Computed values

Formula & Space group & System & Theory & Remark & Result \\
\hline
Y2Pd3RhGe4 & C222 & Cu substituting for Pd (4-fold site), 1 in 9 & HSE06 & - & DOS near E$_{F}$ (about ±0.4 eV) 0.395 states/eV per atom \\
L12 CrPt$_{3}$ & Pm$\bar{3}$m & aluminum substituting for chromium (Al$_\text{Cr}$), substituted fraction x = 1/8 & HSE06 & - & DOS near E$_{F}$ (about ±0.4 eV) 0.735 states/eV per atom; spin polarisation near the Fermi level 35.32 %; total spin magnetic moment of the cell 20.02 μB; largest on-site spin moment 3.434 μB \\
monoclinic LaTl$_{5}$Te$_{4}$(110) surface & C2/m & t$_{film}$ = 8.9 Å & r2SCAN & - & electron affinity (EA) 3.20 eV \\
rhombohedral ordered Cd$_{0.5}$Hg$_{0.5}$S(11$\bar{2}$0) surface & R3m & t$_{film}$ = 4.1 Å & SCAN & - & electron affinity (EA) 4.13 eV \\
tetragonal PtAl$_{4}$Si & P4/mmm & neutral vacancy on the silicon sublattice (V$_\text{Si}$), simulation box of 24 atoms & optB88-vdW & - & DOS near E$_{F}$ (about ±0.4 eV) 0.305 states/eV per atom \\
tetragonal FeIr$_{2}$Pt(100) surface & I$\bar{4}$m2 & t$_{film}$ = 7.6 Å & BLYP & - & WF 4.69 eV \\
Cu7Al & Fm-3m & Pb substituting for Al, 1 in 4 & BEEF-vdW & - & DOS near E$_{F}$ (about ±0.4 eV) 0.285 states/eV per atom \\
tetragonal BaAuAgGe$_{2}$ & I$\bar{4}$m2 & neutral vacancy on the gold sublattice (V$_\text{Au}$), simulation box of 25 atoms & HSE06 & - & DOS near E$_{F}$ (about ±0.4 eV) 0.326 states/eV per atom \\
A15 Ta$_{3}$Au & Pm$\bar{3}$n & tin substituting for gold (Sn$_\text{Au}$), substituted fraction x = 1/16 & r2SCAN+SOC & - & DOS near E$_{F}$ (about ±0.4 eV) 0.994 states/eV per atom \\
tetragonal Ba$_{4}$Mg$_{3}$ & I4/mmm & - & SG4 & - & DOS near E$_{F}$ (about ±0.4 eV) 1.060 states/eV per atom \\
Sn3Ge13 & Cm & In substituting for Sn (site 1 of 3), 1 in 6 & r2SCAN+SOC & doubtful: it includes the strain energy of another functional's geometry & ΔE$_{sub}$ 0.25 eV \\
tetragonal Mg$_{2}$Pd$_{4}$Pt$_{2}$B & I4/mmm & - & sX-LDA & - & calculated E$_{gap}$ 0.00 eV \\